DFT results

Within HSE, interstitial Ru in alpha-Al2O3 [R-3c] (net spin 2 μB at charge +4 and 1 μB at charge +3) (remark: the same atoms are lower as another defect; it has rearranged away from the named sites; an unsure charge correction) is found to have a transition level above valence band (+4/+3) of 1.00 eV and a transition level below conduction band (+4/+3) of 7.12 eV.
Experimentally, GaAs (F-43m) has a defect level above the valence band of 0.1 eV (for Mn, single acceptor (0/-)). Manganese incorporated on the gallium sublattice in cubic gallium arsenide (in its lowest form at each charge) was studied in r²SCAN, where its transition level above valence band (0/-1) equals 0.10 eV, its pressure coefficient of the transition level's height above the valence band (0/-1) equals 8 meV/GPa and its pressure coefficient of the transition level's depth below the conduction band (0/-1) equals 103 meV/GPa.
A vacancy–magnesium defect pair (V_N–Mg_Si) in β-silicon nitride (on the N site with 3 Si neighbours at a mean 1.73 Å, net spin 0 μB at charge -1 and 1 μB at charge -2) was studied in HISS (remark: this method missed its lab check), where its transition level above valence band (-1/-2) equals 4.89 eV and its transition level below conduction band (-1/-2) equals 1.74 eV.
OH on S's site in free-standing monolayer 1T-PtS2 was studied in r2SCAN+rVV10 with spin–orbit coupling (remark: such values missed their lab check), where its transition level above valence band (+1/0) equals 1.02 eV, its transition level below conduction band (+1/0) equals 1.00 eV, its transition level relative to the vacuum level (+1/0) equals -5.58 eV, its transition level above valence band (0/-1) equals 1.83 eV, its transition level below conduction band (0/-1) equals 0.18 eV and its transition level relative to the vacuum level (0/-1) equals -4.77 eV.
Within r²SCAN, a boron-vacancy complex (V_Si–B_Si) in diamond cubic silicon [Fd-3m] (net spin 0 μB at charge +1 and 1 μB at charge 0) (remark: this method missed its lab check) is found to have a transition level above valence band (+1/0) of 0.08 eV and a transition level below conduction band (+1/0) of 0.69 eV.
Experiment gives SiC (6H, P63mc) a defect level above the valence band of 0.6 eV (for Be, acceptor, deep Be centres with adjacent C vacancy), a defect level above the valence band of 0.42 eV (for Be, acceptor, shallow Be centres at Si site) and a defect level above the valence band of 600 meV, or 0.6 eV (for Be, 300 to 1000 K, acceptor, second of two levels, Hall data). Experiment gives SiC (phase not stated) a defect level above the valence band of 0.42 eV (for Be, Hall mobility, acceptor, one of two levels of double acceptor, simplified analysis, Hall measurements). Be on Si's site in 3C-SiC [F-43m] was studied in HSE (remark: may be too deep), where its transition level above valence band (0/-1) equals 0.45 eV, its transition level below conduction band (0/-1) equals 1.78 eV, its transition level above valence band (-1/-2) equals 1.24 eV and its transition level below conduction band (-1/-2) equals 0.99 eV.
Within HSE06 + a hydrogenic model with r2SCAN's band mass, a hydrogen interstitial defect in rhombohedral ZnInGaO4 (indium gallium zinc oxide) [R3m] (remark: a lower state may be missing; the host's gap may be too narrow) is found to have a transition level above valence band (+1/0) of 3.01 eV and a transition level below conduction band (+1/0) of 0.03 eV.
Within r²SCAN, a cobalt interstitial defect in zinc blende Si0.5Ge0.5 [F-43m] (an ordered alloy, net spin 2 μB at charge +1 and 3 μB at charge 0) (remark: this method missed its lab check) is found to have a transition level above valence band (+1/0) of 0.68 eV and a transition level below conduction band (+1/0) of 0.10 eV.